Calculations on Mo7Nb in P4/mmm with r²SCAN yield a ΔEf of -0.05 eV/atom. With r²SCAN, we obtain for Th3AsN3 in P42/mnm a ΔEf of -1.83 eV/atom. Calculations on cobaltic oxide in C2/m (spin-unpolarized) with r2SCAN+U+rVV10 yield a ΔEf of -0.92 eV/atom. Calculations on Ru7Ta6 in P-1 with r²SCAN yield a ΔEf of -0.37 eV/atom. Calculations on La4Si2TeS in R-3m with r2SCAN+rVV10 yield a ΔEf of -1.47 eV/atom. With vdW-DF3-opt2, we obtain for BaSbTe2F in P4/nmm a ΔEf of -1.60 eV/atom. With r²SCAN, we obtain for SnTh2O5 in P21/m a ΔEf of -3.46 eV/atom. Calculations on U2Tl7NaO10 in P1 with r2SCANh yield a ΔEf of -1.91 eV/atom.